Crystal & Space group & System & Method & Remark & Formation energy [eV] \\
\hline
Cs$_{2}$TlTiCl$_{6}$ & #148 & neutral cesium vacancy defect ($\mathrm{v_{Cs}}$), pure-element reservoirs, 30-atom supercell & GGA-PBEsol & - & 2.60 \\
Ge$_{2}$Si$_{3}$C$_{2}$ & #8 & neutral carbon on the germanium site ($\mathrm{C_{Ge}}$) (site 1 of 4), pure-element reservoirs, 42-atom supercell & rMS-RPBEl & doubtful: it includes the strain energy of another functional's geometry & -1.51 \\
copper(I) tetrathiophosphate & #215 & neutral sulfur on the copper site ($\mathrm{S_{Cu}}$), pure-element reservoirs, 32-atom supercell & r2SCAN meta-GGA & - & 2.40 \\
Ni$_{4}$AuAgIn$_{6}$ & #10 & neutral silver on the nickel site ($\mathrm{Ag_{Ni}}$) (site 3 of 4), pure-element reservoirs, 36-atom supercell & r²SCAN+rVV10 & - & 0.65 \\
SrRh$_{4}$P$_{3}$ & #123 & neutral rhodium vacancy defect ($\mathrm{v_{Rh}}$), pure-element reservoirs, 32-atom supercell & vdW-DF2 & doubtful: it includes the strain energy of another functional's geometry & 0.73 \\
CrPdAu$_{2}$ & #123 & neutral palladium vacancy defect ($\mathrm{v_{Pd}}$), pure-element reservoirs, 32-atom supercell & GGA-PBEsol & - & 1.56 \\
Al$_{7}$P$_{2}$As$_{5}$ & #8 & neutral arsenic vacancy defect ($\mathrm{v_{As}}$) (site 4 of 5), pure-element reservoirs, 42-atom supercell & r2SCAN meta-GGA & - & 4.49 \\
Ti$_{5}$Al$_{2}$N$_{3}$ & #166 & neutral aluminum on the titanium site ($\mathrm{Al_{Ti}}$) (site 2 of 3), pure-element reservoirs, 40-atom supercell & GGA-PBEsol & - & 2.04 \\
VCrIr6 & P-6m2 & neutral Ir vacancy (site 1 of 2), 24-atom cell, from the pure elements & optB86b-vdW & doubtful: it includes the strain energy of another functional's geometry & 2.73 \\
HfSn$_{3}$S$_{4}$Se$_{4}$ & #156 & neutral tin vacancy defect ($\mathrm{v_{Sn}}$) (site 1 of 3), pure-element reservoirs, 36-atom supercell & rev-vdW-DF2 & - & 1.96 \\
CaY$_{3}$Si$_{8}$ & #115 & neutral yttrium vacancy defect ($\mathrm{v_{Y}}$) (site 1 of 2), pure-element reservoirs, 24-atom supercell & HSE06 hybrid DFT & doubtful: it includes the strain energy of another functional's geometry & 2.85 \\
Sc$_{5}$TiAs$_{6}$ & #12 & neutral scandium vacancy defect ($\mathrm{v_{Sc}}$) (site 2 of 3), pure-element reservoirs, 36-atom supercell & PET-MAD-S 1.6 (machine-learned potential) & - & 3.97 \\
Y$_{2}$Sc$_{3}$In$_{3}$N$_{8}$ & #115 & neutral yttrium on the indium site ($\mathrm{Y_{In}}$) (site 3 of 3), pure-element reservoirs, 32-atom supercell & GGA-PBEsol & - & -4.18 \\
BiSb5Se2Te7 & P3m1 & neutral Te-on-Sb antisite (site 4 of 5), 45-atom cell, from the pure elements & rVV10 & - & 0.94 \\
Sr$_{2}$IrAuIn$_{4}$ & #38 & neutral iridium vacancy defect ($\mathrm{v_{Ir}}$), pure-element reservoirs, 32-atom supercell & vdW-DF3-opt2 & doubtful: it includes the strain energy of another functional's geometry & 0.79 \\
AgSn$_{2}$ & #139 & neutral tin vacancy defect ($\mathrm{v_{Sn}}$), in the silver-rich limit, using a cell of 27 atoms & DFT-LDA & doubtful: it includes the strain energy of another functional's geometry & 1.11 \\
TaNbW$_{6}$ & #65 & neutral tungsten on the tantalum site ($\mathrm{W_{Ta}}$), pure-element reservoirs, 32-atom supercell & HSE06 hybrid DFT & doubtful: it includes the strain energy of another functional's geometry & 0.25 \\
LaY4Al5 & P4/mmm & neutral Y vacancy (site 1 of 2), 40-atom cell, from the pure elements & MACE-MPA-0 (machine-learned potential) & - & 1.89 \\
La$_{2}$Pd$_{4}$InAl$_{3}$ & #21 & neutral aluminum vacancy defect ($\mathrm{v_{Al}}$) (5-fold site), pure-element reservoirs, 30-atom supercell & r²SCAN+SOC & doubtful: it includes the strain energy of another functional's geometry & 1.92 \\
Ta7Mo & Pmmm & neutral Mo-on-Ta antisite (site 4 of 5), 32-atom cell, Mo-rich & mBEEF & doubtful: it includes the strain energy of another functional's geometry & -0.12 \\
CoPtNi$_{2}$ & #119 & neutral cobalt vacancy defect ($\mathrm{v_{Co}}$), pure-element reservoirs, 32-atom supercell & r2SCAN meta-GGA & doubtful: the cells may be in different spin or electronic states, so their differences needn't come from the stated change & 1.23 \\
SnPt$_{3}$SSe$_{7}$ & #156 & neutral platinum vacancy defect ($\mathrm{v_{Pt}}$) (site 1 of 3), pure-element reservoirs, 36-atom supercell & HSE06+D3(BJ) & doubtful: it includes the strain energy of another functional's geometry & 3.94 \\
Rb$_{2}$ZnPo$_{2}$ & #72 & neutral rubidium vacancy defect ($\mathrm{v_{Rb}}$), pure-element reservoirs, 30-atom supercell & PET-MAD-S 1.6 (machine-learned potential) & - & 2.53 \\
RuRh$_{2}$Pt$_{6}$ & #12 & neutral ruthenium on the rhodium site ($\mathrm{Ru_{Rh}}$), pure-element reservoirs, 36-atom supercell & PET-OMAD-S (machine-learned potential) & - & 0.13 \\